Computed values

Ba on Hf's site next to Ba on Hf's site in monoclinic HfO2 (P21/c) (charge -1, spin 1/2, about C1 symmetry, nucleus: Ba with 9 O at 2.35 to 3.32 Å, part of the defect, 2.57 Å from the atom with the most spin) was studied in PBEsol on HSE06 geometries (remark: this charge is never the stable one; the isotropic part lacks core polarization), where its isotropic ¹³⁷Ba hyperfine coupling a equals -6.52 MHz and its anisotropic ¹³⁷Ba hyperfine parameter b (A∥ = a + 2b) equals 0.41 MHz.